GeSi3O8 (space group Cmmm), -1.5% biaxial strain in the (001) plane by rigid-ion Morse (force field) → strain-induced change in total energy 5.521 meV per atom, mean biaxial stress (tension positive) -7.108 GPa
PbTiSb₂ (space group R3m, no. 160), uniaxial strain ε = -3.6% along [0001] by DFT (PBE) → strain-induced change in total energy 2.212 meV per atom, axial stress under uniaxial loading (tensile positive) -0.461 GPa
Al₄SnO₈ (space group C2/m, no. 12), (001) in-plane biaxial strain of +1.5%, no out-of-plane cell relaxation by SevenNet-0 (machine-learned potential) → strain-induced change in total energy 5.760 meV per atom, mean biaxial stress (tension positive) 5.513 GPa
rhombohedral GaLaO₃, (0001) in-plane biaxial strain of +2.4%, no out-of-plane cell relaxation by r2SCAN meta-GGA → strain-induced change in total energy 18.50 meV per atom, mean biaxial stress (tension positive) 9.958 GPa